DFT results

crystal	system	theory	remark	result
Ru(0001) (clean surface)	reaction Ru(EtCp)2 → C14H17Ru* + H* (by C-H scission; Ru(EtCp)2 = bis(ethylcyclopentadienyl)ruthenium) at a full inhibitor layer of pyridine (bound by pyridine → pyridine*; 2.5 per nm²), less one molecule per cell,, surface cell area 1.57 nm²	r²SCAN+rVV10	not checked against measurements	transition-state energy (relative to the separated reactants) 0.10 eV; activation barrier (from the adsorbed state) 1.37 eV; shift of the transition-state energy by the inhibitor (inhibited less uninhibited surface, each at its best site) 2.39 eV; reaction energy (from the separated reactants to the adsorbed products) -0.34 eV
a-SiO₂ with a surface OH coverage of 4.1 per nm²	reaction O-H* + Ru(tmm)(CO)3 → O-Ru(CO)3(tmm·H)* (Ru(tmm)(CO)3 = tricarbonyl(trimethylenemethane)ruthenium) at a full inhibitor layer of (3-aminopropyl)triethoxysilane (bound by APTES + H* → SiC7H18NO2* + C2H6O; 1.4 per nm²), less one molecule per cell,, surface cell area 1.45 nm²	r²SCAN+rVV10	not checked against measurements; from a constrained structure, not a true saddle; one patch of a glass that a learned potential made; the slab has a lower form	transition-state energy (relative to the separated reactants) 0.61 eV; activation barrier (from the adsorbed state) 1.39 eV; shift of the transition-state energy by the inhibitor (inhibited less uninhibited surface, each at its best site) 0.44 eV
a-Al₂O₃ with a surface OH coverage of 7.2 per nm²	reaction Mo(cht)(CO)3 → Mo(cht)(CO)2* + CO (Mo(cht)(CO)3 = tricarbonyl(cycloheptatriene)molybdenum) at a full inhibitor layer of ethanol (bound by EtOH + OH* → C2H5O* + H2O; 5.4 per nm²), surface cell area 1.11 nm²	rev-vdW-DF2//r²SCAN+rVV10	not checked against measurements; from a constrained structure, not a true saddle; one patch of a glass that a learned potential made; the slab has a lower form	transition-state energy (relative to the separated reactants) 5.04 eV; activation barrier (from the adsorbed state) 5.59 eV; shift of the transition-state energy by the inhibitor (inhibited less uninhibited surface, each at its best site) 4.61 eV
NH₂/NH-terminated amorphous Si₃N₄ (4.3 NH₂/nm², 4.3 NH/nm²)	reaction Mo(CO)6 → Mo(CO)5* + CO at a full inhibitor layer of HCOOH (bound by HCOOH + NH2* → CHO2* + NH3; 4.3 per nm²), surface cell area 1.16 nm²	HSE06-D3(BJ)//r²SCAN+rVV10	not checked against measurements; an unconfirmed saddle; its edge-sharing tetrahedra may be unusually reactive; one patch of a glass that a learned potential made; the slab has a lower form	transition-state energy (relative to the separated reactants) 0.70 eV; activation barrier (from the adsorbed state) 1.34 eV; shift of the transition-state energy by the inhibitor (inhibited less uninhibited surface, each at its best site) 0.22 eV
W(110) (clean surface)	reaction WOCl4 → WOCl3* + Cl* at a full inhibitor layer of butanethiol (bound by BuSH → C4H9* + S* + ½ H2; 2.7 per nm²), surface cell area 1.48 nm²	r²SCAN+rVV10	not checked against measurements; an unconfirmed saddle; the inhibitors move aside, over an unknown barrier; the top may be a constrained point on the way into the layer	transition-state energy (relative to the separated reactants) -0.86 eV
a-HfO₂ with a surface OH coverage of 6.7 per nm²	reaction [C2H3O2]* + Hf(MeCp)2Me(OMe) → Me* + [C2H3O2]Hf(MeCp)2(OMe)* (Hf(MeCp)2Me(OMe) = methoxo(methyl)bis(methylcyclopentadienyl)hafnium) at a full inhibitor layer of acetic acid (bound by AcOH + OH* → C2H3O2* + H2O; 6.7 per nm²), surface cell area 1.19 nm²	HSE06-D3(BJ)//r²SCAN+rVV10	not checked against measurements; one patch of a glass that a learned potential made; other bonds change too	transition-state energy (relative to the separated reactants) 1.08 eV; activation barrier (from the adsorbed state) 2.01 eV; reaction energy (from the separated reactants to the adsorbed products) 0.89 eV
bare Cu(111)	reaction [CH2S]H* + RuO4 → [CH2S]ORuO2(OH)* at a full inhibitor layer of methanethiol (bound by MeSH → CH3S* + ½ H2; 6.1 per nm²), 1.48 nm² cell	r²SCAN+rVV10	not checked against measurements	transition-state energy (relative to the separated reactants) 0.04 eV; reaction energy (from the separated reactants to the adsorbed products) -1.58 eV